1. PbCdTe₂ in R3m: PET-OMat-S+D3(BJ) (machine-learned potential) (remark: without LO-TO splitting) highest phonon wavenumber at q = 0 (without LO–TO splitting) 166 cm-1
2. MoGeSi(010) in P2₁/m, 3.4 Å thick film: PBE E_surf 1.83 J/m^2
3. RuIr in C2/m, (100) surface, 13.2 Å film: revPBE (remark: doubtful: it includes the strain energy of another functional's geometry) E_surf 2.27 J/m^2
4. In₂SeS(100) in Pmn2₁, 8.1 Å thick film: HSE06@PBE CBM depth below vacuum 4.25 eV
5. PdNiSi₄ in R3̄m: PBEsol N(E) within ~0.4 eV of EF 0.325 states/eV per atom
6. SiO2 in P6322, B substituting for Si, 1 in 12: LDA total spin moment ms of the cell 1 μ_B, largest on-site spin moment 0.161 μ_B
7. CuPt-ordered GaAlAs₂(112̄0), 6.0 Å thick film: MACE-MPA-0 (machine-learned potential) E_surf 0.62 J/m^2
8. NbWIr2O8 in Cmmm, neutral Ir vacancy, 24-atom cell: optB88-vdW (remark: doubtful) N(E) within ~0.4 eV of EF 0.367 states/eV per atom
9. Ag2HgSiTe4 in I-42m: LDA unit-cell parameter a 6.203 Å, unit-cell edge length c 12.24 Å, mass density 6.735 g/cc, mean nearest-neighbour (NN) spacing 2.603 Å, Ag–neighbour distance averaged over the 4 closest atoms 2.681 Å
10. Si₆GeC₅ in P31m, v_Si[0] center (site 1 of 3), 36-atom cell, μi = μi(pure element): PET-OMat-S+D3(BJ) (machine-learned potential) E_form 2.61 eV
11. SrRuO₃ (SRO) in I4/mcm, N_O center (6-fold site), 16.7% N doping: LDA N(E) within ~0.4 eV of EF 0.522 states/eV per atom, total spin moment ms of the cell 0.016 μ_B, largest on-site spin moment 0.004 μ_B, spin polarisation near the Fermi level -17.50 %
12. GaAl2P2As in Imm2, neutral O interstitial, 30-atom cell, from the pure elements: PBE (remark: doubtful: it includes the strain energy of another functional's geometry) E_form -1.61 eV
13. MnP-type palladium monosilicide: SevenNet-l3i5 (machine-learned potential) formation energy -0.54 eV atom⁻¹; vs experiment: formation enthalpy = -54 kJ/mol
14. CdI2-type hafnium disulfide: HSE06 computed energy band gap 1.61 eV; vs experiment: band gap = 2.0 eV (indirect)
15. Co₂PtPdSi₂ in P4̄m2: PBE N(E) within ~0.4 eV of EF 0.530 states/eV per atom
16. Cd₃SSeTe(112̄0) in P3m1, 6.5 Å thick film: HSE06 computed lowest direct bandgap 2.424 eV